Computed values

formula, symmetry, system, theory, magnetic moment of Mo [μB]
Cu, Fm-3m, "solute Mo on the (100) surface, unreconstructed, with the step along [011], on the vicinal (9 -1 1) surface with terraces 11.4 Å wide, one Mo per 7.6 Å of step, with Mo in place of a step-edge Cu atom", PBEsol, 2.2